Gd₂B₃C₂ [Cmmm, No. 65], -0.75% uniaxial strain along [001] by PBEsol -> lattice constant a 3.395 Å, lattice constant b 13.65 Å, lattice constant c 3.638 Å, density 7.309 g/cm³, mean distance to the nearest neighbour 1.775 Å, shortest distance from C to its first shell of neighbours 1.441 Å
Hf3SnO2 [C2/m] by SevenNet-0 (machine-learned potential) -> bulk modulus 148 GPa
Zn₂GaBiO₆ [R3, No. 146] by MACE-MPA-0 (machine-learned potential) -> formation energy -1.43 eV per atom
Pb3SnHf2O9 [P4/mmm], at 1.5 GPa by WC -> calculated smallest direct gap 2.443 eV